Calculated properties

BaAu4In2 [I4/mmm] by r2SCAN (remark: metallic, and in good metals electrons carry most of the heat) -> B/G ratio 3.97, longitudinal speed of sound 2.85 km s⁻¹, shear sound velocity 1.24 km s⁻¹, average elastic wave velocity vm 1.40 km s⁻¹, θ_Debye 147 K, minimum lattice thermal conductivity 0.37 W m-1 K-1
Hf2 In3 Zr1 [Cmmm] by r2SCAN (remark: metallic, and in good metals electrons carry most of the heat) -> B/G ratio 1.78, longitudinal speed of sound 4.24 km s⁻¹, shear sound velocity 2.40 km s⁻¹, average elastic wave velocity vm 2.67 km s⁻¹, θ_Debye 286 K, minimum lattice thermal conductivity 0.65 W m-1 K-1
Al2 S1 Zr4 [C2/m] by r2SCAN (remark: metallic, and in good metals electrons carry most of the heat) -> B/G ratio 2.11, longitudinal speed of sound 6.04 km s⁻¹, shear sound velocity 3.25 km s⁻¹, average elastic wave velocity vm 3.63 km s⁻¹, θ_Debye 398 K, minimum lattice thermal conductivity 0.95 W m-1 K-1
Ag1 Mo1 O6 Sb1 [P-31c] by r2SCAN -> B/G ratio 3.41, longitudinal speed of sound 4.35 km s⁻¹, shear sound velocity 1.99 km s⁻¹, average elastic wave velocity vm 2.25 km s⁻¹, θ_Debye 283 K, minimum lattice thermal conductivity 0.83 W m-1 K-1